First-principles data

- Al1 Cu1 Ni1 Zr1 (P$\bar{6}$m2), Hf atom occupying a Zr lattice site (Hf$_\text{Zr}$) (8-fold site), site fraction 1/8: optB86b-vdW (remark: doubtful: it includes the strain energy of another functional's geometry) substitution energy 0.05 eV
- Pd7ZnSb2As2 (C2/m), Ga substituting for Zn, 1 in 4: BEEF-vdW (remark: doubtful: it includes the strain energy of another functional's geometry) substitution energy -0.62 eV
- CsRbAg2HfSe4 (P2), Bi substituting for Hf, 1 in 4: DFT (r2SCAN) substitution energy 5.19 eV
- As3 Ga8 P3 Sb2 (Amm2), Cd atom occupying a Ga lattice site (Cd$_\text{Ga}$) (next to 4 As), site fraction 1/16: SevenNet-0 (machine-learned potential) substitution energy 0.57 eV
- β-ZrSi (Cmcm), Zn atom occupying a Si lattice site (Zn$_\text{Si}$), site fraction 1/12: SevenNet-l3i5 (machine-learned potential) substitution energy 0.91 eV
- ZrS3 (P21/m), Mg substituting for Zr, 1 in 8: HSE06+D3(BJ) (remark: doubtful: the cell isn't fully relaxed) substitution energy 4.55 eV
- Ba4 Pd2 Pt1 (I$\bar{4}$2d), Al atom occupying a Pt lattice site (Al$_\text{Pt}$), site fraction 1/4: MACE-MPA-0 (machine-learned potential) substitution energy 1.94 eV
- hcp Ag (P63/mmc), In substituting for Ag, 1 in 36: GAM (remark: doubtful: it includes the strain energy of another functional's geometry) substitution energy -0.48 eV
- Al1 B5 N6 (C2), Ga atom occupying a B lattice site (Ga$_\text{B}$) (site 2 of 3), site fraction 1/20: SOGGA (remark: doubtful: it includes the strain energy of another functional's geometry) substitution energy 2.49 eV
- chalcopyrite CuBS$_{2}$, Pb atom occupying a Cu lattice site (Pb$_\text{Cu}$), site fraction 1/8: DFT (LDA) (remark: doubtful: it includes the strain energy of another functional's geometry) substitution energy 4.60 eV
- Ca2Ir3RhP4 (C222), As substituting for P (site 1 of 3), 1 in 12: DFT (LDA) (remark: doubtful: it includes the strain energy of another functional's geometry) substitution energy 1.16 eV
- Ba1 Cl1 N3 (P2$_{1}$/m), C atom occupying a N lattice site (C$_\text{N}$) (3-fold site), site fraction 1/18: DFT (r2SCAN) substitution energy 2.58 eV